First-principles data

With PBEsol, we obtain for Co3Cu3Sn2 [Pmm2] a density of states within about 0.2 eV of the Fermi level of 0.902 states/eV per atom, a spin polarisation near the Fermi level of -39.31 % and a largest spin moment on one atom of 0.963 μB.

Calculations on the barium titanium hafnium oxide BaTi2HfO6 [P4/mmm, tetragonal] with SevenNet-0 (machine-learned potential) (remark: without LO-TO splitting) yield a top optical phonon of 799 cm⁻¹.